DFT results

1. shorted metal/AlN/metal structure ((0001)-oriented wurtzite film, Ru(0001) electrodes), 8 cation planes thick, hcp Ru strained to fit the film, abrupt single-domain model, with 1/3 N added for each outermost cation at its top interface, polarized toward the top interface: RPBE on r²SCAN+rVV10 geometries (remark: not checked against measurements; sensitive to the k-mesh in the reference capacitor) top-interface CBO shift from the stoichiometric-interface value -0.20 eV
2. a shorted capacitor of polar (Pca21) Hf0.5Zr0.5O2 (001) between W(110) electrodes, 8 cation planes thick, ordered alloy, bcc W strained to fit the film, abrupt single-domain model, polarization counted from cubic fluorite, with 1 O added for each outermost cation at its top interface, polarized toward the top interface: LDA on r²SCAN+rVV10 geometries (remark: not checked against measurements) top-interface CBO shift from the stoichiometric-interface value -0.52 eV
3. a shorted capacitor of polar (Pca21) HfO2 (111) between Ru(0001) electrodes, 6 cation planes thick, hcp Ru strained to fit the film, abrupt single-domain model, polarization counted from cubic fluorite, with 1/2 H added for each outermost cation at its top interface, polarized away from the top interface: RPBE on r²SCAN+rVV10 geometries (remark: not checked against measurements) top-interface CBO shift from the stoichiometric-interface value 0.14 eV